Simulation summary

r2SCAN+D3(BJ) predicts that a (100) film of GaAlO3 (about 12 Å thick (on the ordered crystal's own axes), with In for the outermost Al) has an E_vac − E_CBM of 3.89 eV.
DFT-PBEsol predicts that a (11-20) film of InGaSb2 (about 9 Å thick, with P for the outermost Sb) has an E_vac − E_CBM of 3.92 eV.
DFT-r2SCAN predicts that the (110) surface plane of gallium arsenide (GaAs) (6.0 Å thick layer) has an E_vac − E_CBM of 4.74 eV. In the lab, it shows an electron affinity of 4.07 eV (single crystal, (110) face, photoelectric threshold minus gap).
DFT-PBEsol gives the (0001) surface plane of corundum-type indium oxide (4.8 Å thick layer) an E_vac − E_CBM of 4.44 eV. In experiments on In2O3 (Ia-3), the electron affinity is 4.3 eV.